DFT results

In6P2As3Sb (space group Pmm2), neutral In vacancy (site 2 of 4), 24-atom cell, from the pure elements / LDA (remark: doubtful) / defect formation enthalpy ΔHf 3.65 eV
AgLuSn (space group P-62m, no. 189) / MS-B86bl / average DOS within approximately ±0.4 eV of the Fermi level 0.185 states/eV per atom
TaTiW2 (space group F-43m, no. 216), (110)-oriented surface, slab thickness = 9.0 Å / r2SCAN / average DOS within approximately ±0.2 eV of the Fermi level 1.157 states/eV per atom
Cd2SeTe2Zn (space group I-4m2, no. 119), (100)-oriented surface, slab thickness = 8.8 Å / r2SCAN / surface formation energy 0.30 J/m²
Pd5TiZr2 (space group I4/mmm, no. 139) / r2SCAN / formation energy from the elements -0.72 eV atom⁻¹
AgBa2Sr (space group R3m, no. 160), (11-20)-oriented surface, slab thickness = 9.0 Å / HISS (remark: doubtful: it includes the strain energy of another functional's geometry) / surface formation energy 0.36 J/m²
Rb2Ti6O13 (rubidium hexatitanate) (space group C2/m, no. 12), neutral Ti vacancy (VTi) (site 2 of 3), 42-atom simulation cell / PBEsol / calculated widest band gap in the vicinity of the Fermi level 1.727 eV / calculated energy gap between occupied and unoccupied states 0.115 eV
Ge2Ru3V2 (space group R3m, no. 160), (11-20)-oriented surface, slab thickness = 6.2 Å / HSE06 / calculated bandgap 0.00 eV
Ag2Ge4HfNb (space group Imma, no. 74) / PBEsol / calculated bandgap 0.00 eV
spinel cadmium aluminate / r2SCAN / shear modulus (VRH average) 73.25 GPa / modulus of elasticity (Hill average) 195.6 GPa / single-crystal elastic constant C11 251.9 GPa / single-crystal elastic constant C12 170.2 GPa / single-crystal elastic constant C44 108.2 GPa / Voigt-Reuss-Hill Poisson ratio ν_VRH 0.335
As4MgRu6 (space group P-6m2, no. 187) / PBEsol / average DOS within approximately ±0.4 eV of the Fermi level 0.645 states/eV per atom
Sc6SbAs3S2 (space group P-1), neutral As-on-Sc antisite (next to 3 As and 3 S), 36-atom cell / PBEsol / average DOS within approximately ±0.4 eV of the Fermi level 0.328 states/eV per atom
Ag3Au4In2 (space group C2/m, no. 12), (001)-oriented surface, slab thickness = 8.4 Å / r²SCAN+SOC / average DOS within approximately ±0.2 eV of the Fermi level 0.371 states/eV per atom
CoSi2Ti2 (space group P4/mbm, no. 127), neutral Ti vacancy (VTi), 30-atom simulation cell / r²SCAN+rVV10 / average DOS within approximately ±0.4 eV of the Fermi level 0.528 states/eV per atom
Bi2Te3 (bismuth telluride) (space group Pnma, no. 62), sheet, thickness 1 layer / rVV10 (remark: doubtful) / effective mass of electrons 0.12 m_0
NiO6PtSr2 (space group R-3, no. 148), (11-20)-oriented surface, slab thickness = 8.3 Å / HSEsol (remark: doubtful: it includes the strain energy of another functional's geometry) / surface formation energy 1.30 J/m²
Sr2TaO4 (space group I4/mmm), (100) surface, 10.0 Å film / N12 / electron work function 2.41 eV
IrRhZnGa (space group F-43m), (110) surface, 8.5 Å film / r²SCAN+SOC / electron work function 4.85 eV
Y3RhSi3 (space group P-1), neutral Si vacancy (next to 3 Rh, 1 Si and 5 Y), 28-atom cell / PBEsol / average DOS within approximately ±0.4 eV of the Fermi level 0.608 states/eV per atom
Cu (copper), substitutional Ga impurity (GaCu), substitution level 1/27 / r2SCAN / average DOS within approximately ±0.4 eV of the Fermi level 0.270 states/eV per atom
CN7V2W6 (space group P3m1, no. 156) / PBEsol+DMFT / maximum PM-phase persistent d-shell moment 0.170 Bohr magnetons / highest instantaneous on-site magnetic moment of the d electrons 1.728 Bohr magnetons
La2CuZn4Al3 (space group P-4m2), neutral Zn vacancy (site 2 of 3), 30-atom cell / r²SCAN+SOC / average DOS within approximately ±0.4 eV of the Fermi level 0.508 states/eV per atom
S7TeVW3 (space group P3m1, no. 156), neutral S vacancy (Vac_S) (site 4 of 7), relative to the pure elements, supercell of 36 atoms / PET-OMat-S (machine-learned potential) (remark: doubtful: it includes the strain energy of another functional's geometry) / defect formation enthalpy ΔHf 3.14 eV
LaPd (space group Pnma), Au substituting for Pd, 1 in 16 / HSE06 / substitution energy 0.24 eV
Li2CuAs (space group P-3m1), neutral Li vacancy (site 2 of 2), 32-atom cell / PBEsol / average DOS within approximately ±0.4 eV of the Fermi level 0.099 states/eV per atom
LiFeO3 (space group Pnna), (100) surface, 9.5 Å film / r2SCAN (remark: not the ground state) / surface formation energy 1.18 J/m²
Cl2ITi (space group Cmcm, no. 63) / LDA (remark: doubtful: the cell's symmetry or starting geometry may have kept it from a lower structure) / magnetization M 0.03 μB per atom
Ta5W (space group P4/mmm), (110) surface, 9.2 Å film / HSE06 / calculated bandgap 0.00 eV
Al4CoTi (space group Amm2, no. 38), neutral C interstitial defect (C_i), 36-atom simulation cell / r2SCAN / maximum atomic displacement in the host lattice 0.169 Å
Mg3CdZn3O7 (space group Cm), neutral O interstitial, 28-atom cell / HSE06 / calculated widest band gap in the vicinity of the Fermi level 3.047 eV / calculated energy gap between occupied and unoccupied states 3.047 eV
Pt3Ta5 (space group Cmmm, no. 65) / HSE12s / average DOS within approximately ±0.4 eV of the Fermi level 0.599 states/eV per atom
CoGePd2Sb7 (space group P1, no. 1) / r2SCAN / average DOS within approximately ±0.4 eV of the Fermi level 0.381 states/eV per atom